DFT results

wurtzite GaN (P63mc), Sb on Ga's site, charge +1, 1 unpaired electron, no free-carrier scattering, 1e20 defects/cm³; PBEsol (partly with r2SCAN force constants) + T-matrix and Boltzmann transport (remark: the same calculation in r2SCAN missed its lab check on dopants that give free carriers; leaves out scattering by the defect's spin or reorientation); average phonon-defect relaxation rate 1/τ at 1 THz, mass mismatch only: 0.029 ns⁻¹; average phonon-defect relaxation rate 1/τ at 1.5 THz, mass mismatch only: 0.17 ns⁻¹; average phonon-defect relaxation rate 1/τ at 2 THz, mass mismatch only: 0.64 ns⁻¹; average phonon-defect relaxation rate 1/τ at 3 THz, mass mismatch only: 6.7 ns⁻¹; average phonon-defect relaxation rate 1/τ at 4 THz, mass mismatch only: 45 ns⁻¹; average phonon-defect relaxation rate 1/τ at 6 THz, mass mismatch only: 20 ns⁻¹
zinc-blende AlP (F-43m), point defect Cr(Al), q = +1, S = 2/2, without phonon–carrier scattering, n_def = 1×10²⁰ cm⁻³; r2SCAN + T-matrix and Boltzmann transport (remark: this method missed its lab check on dopants that give free carriers; leaves out scattering by the defect's spin or reorientation); average phonon-defect relaxation rate 1/τ at 1 THz, mass mismatch only: 0.031 ns⁻¹; average phonon-defect relaxation rate 1/τ at 1.5 THz, mass mismatch only: 0.18 ns⁻¹; average phonon-defect relaxation rate 1/τ at 2 THz, mass mismatch only: 0.77 ns⁻¹; average phonon-defect relaxation rate 1/τ at 3 THz, mass mismatch only: 11 ns⁻¹; average phonon-defect relaxation rate 1/τ at 4 THz, mass mismatch only: 37 ns⁻¹; average phonon-defect relaxation rate 1/τ at 6 THz, mass mismatch only: 22 ns⁻¹
ZnInGaO4 (R3m), point defect Nb(Ga), ordered host, 1×10²⁰ defects per cm³ in charge state +2, excluding free-carrier scattering; r2SCAN + T-matrix and Boltzmann transport (remark: this method missed its lab check on dopants that give free carriers; the real, disordered material conducts heat much less well); average phonon-defect relaxation rate 1/τ at 1.5 THz, mass mismatch only: 0.066 ns⁻¹
bixbyite In2O3 (Ia-3), point defect Ru(In), S6 In site, charge state +2, 3 unpaired electrons, phonon scattering by free carriers neglected, 1e20 cm⁻³ defects; HSE06 (partly with r2SCAN force constants) + T-matrix and Boltzmann transport (remark: the same calculation in r2SCAN missed its lab check on dopants that give free carriers; leaves out scattering by the defect's spin or reorientation; the change in the bonds probably reaches beyond the atoms calculated); average phonon-defect relaxation rate 1/τ at 0.5 THz, mass mismatch only: 0.00021 ns⁻¹; average phonon-defect relaxation rate 1/τ at 1 THz, mass mismatch only: 0.0034 ns⁻¹; average phonon-defect relaxation rate 1/τ at 1.5 THz, mass mismatch only: 0.018 ns⁻¹; average phonon-defect relaxation rate 1/τ at 2 THz, mass mismatch only: 0.069 ns⁻¹; average phonon-defect relaxation rate 1/τ at 3 THz, mass mismatch only: 1.1 ns⁻¹; average phonon-defect relaxation rate 1/τ at 4 THz, mass mismatch only: 1.7 ns⁻¹
4H-SiC (P63mc), point defect Gd(C), 4H, C(k) site, q = +2, 1 unpaired e⁻, off-center Gd, no phonon-carrier scattering, n_def = 1×10²⁰ cm⁻³; PBEsol (partly with r2SCAN force constants) + T-matrix and Boltzmann transport (remark: the same calculation in r2SCAN missed its lab check on dopants that give free carriers; leaves out scattering by the defect's spin or reorientation; from a small supercell, whose images affect the defect strongly; rough, as its distortion may be an artifact of one k-point); average phonon-defect relaxation rate 1/τ at 2 THz, mass mismatch only: 3.4 ns⁻¹; average phonon-defect relaxation rate 1/τ at 3 THz, mass mismatch only: 38 ns⁻¹; average phonon-defect relaxation rate 1/τ at 4 THz, mass mismatch only: 480 ns⁻¹; average phonon-defect relaxation rate 1/τ at 6 THz, mass mismatch only: 150 ns⁻¹; average phonon-defect relaxation rate 1/τ at 8 THz, mass mismatch only: 63 ns⁻¹; average phonon-defect relaxation rate 1/τ at 12 THz, mass mismatch only: 85 ns⁻¹
wurtzite ZnO, point defect Sr(Zn), neutral, defect concentration 1 × 10²⁰ cm⁻³; r2SCAN + T-matrix and Boltzmann transport (remark: this method missed its lab check; the longest shear waves are probably too slow); average phonon-defect relaxation rate 1/τ at 0.5 THz, mass mismatch only: 0.0015 ns⁻¹; average phonon-defect relaxation rate 1/τ at 1 THz, mass mismatch only: 0.023 ns⁻¹
cubic GaAs, point defect Ni(Ga), 1×10^20 uncharged defects per cm³, each with 3 unpaired electrons; PBEsol (partly with r2SCAN force constants) + T-matrix and Boltzmann transport (remark: the same calculation in r2SCAN missed its lab check; leaves out scattering by the defect's spin or reorientation; from a small supercell, whose images affect the defect strongly; sensitive to a small gap between the defect's levels); average phonon-defect relaxation rate 1/τ at 0.5 THz, mass mismatch only: 0.00034 ns⁻¹; average phonon-defect relaxation rate 1/τ at 1 THz, mass mismatch only: 0.0070 ns⁻¹; average phonon-defect relaxation rate 1/τ at 1.5 THz, mass mismatch only: 0.065 ns⁻¹; average phonon-defect relaxation rate 1/τ at 2 THz, mass mismatch only: 0.53 ns⁻¹; average phonon-defect relaxation rate 1/τ at 3 THz, mass mismatch only: 1.4 ns⁻¹; average phonon-defect relaxation rate 1/τ at 4 THz, mass mismatch only: 0.22 ns⁻¹